tetragonal LaNiGe2Si (I4mm, #107), pair: Ge Si by PET-OMATPES, in a cluster expansion on structures that the potential relaxed and DFT didn't → ordering energy from an MLIP-based cluster expansion 3 meV per atom